kesterite SnZnCu2Se4 [I-4, No. 82] | GGA-PBEsol | D_calc: 5.727 g/cm^3 | mean distance to the closest neighbouring atom: 2.422 Å | unit-cell parameter a: 5.665 Å | cell parameter along the c axis: 11.33 Å | average distance from the Se site to its 4 nearest neighbors: 2.456 Å; vs lab value: density = 5.68 g/cm³ (tetragonal, experimental), a = 5.694 Å (tetragonal)
GaInZnTe4 [C2, No. 5], biaxial ε∥ = +3%, (001) plane | GGA-PBEsol | cell volume per atom: 32.6 Å^3/atom